DFT results

Formula, Space group, Method, Result
orthorhombic SrCuFeO₃, Cmce, r2SCAN+U, D_calc 4.69 g/cm3
monoclinic CsTe₃I, C2/m, DFT-r2SCAN, D_calc 4.41 g/cm3; energy relative to competing phases 67 meV per atom; cohesive energy 2.40 eV atom⁻¹
orthorhombic Cr₂Si, Pnma, DFT-r2SCAN, D_calc 5.50 g/cm3; energy relative to competing phases 87 meV per atom; cohesive energy 3.99 eV atom⁻¹; Fermi-level density of states 0.50 per eV per atom
BaZnTi2N4, R3, DFT-r2SCAN, D_calc 4.40 g/cm3; energy relative to competing phases 69 meV per atom; cohesive energy 5.23 eV atom⁻¹
monoclinic BaGa₂GeTe₅, C2, DFT-r2SCAN, D_calc 5.26 g/cm3; energy relative to competing phases 216 meV per atom; cohesive energy 3.09 eV atom⁻¹; Fermi-level density of states 0.02 per eV per atom
Sc2Ag3Ge3, Amm2, DFT-r2SCAN, D_calc 7.20 g/cm3; energy relative to competing phases 37 meV per atom; cohesive energy 3.95 eV atom⁻¹; Fermi-level density of states 0.39 per eV per atom
monoclinic GeV₂O₇, P2₁/c, r2SCAN+rVV10, D_calc 3.93 g/cm3; energy relative to competing phases 21 meV per atom; cohesive energy 5.69 eV atom⁻¹
hexagonal Pb₃MnO₄, P6₃/m, r2SCAN+U+rVV10, D_calc 7.54 g/cm3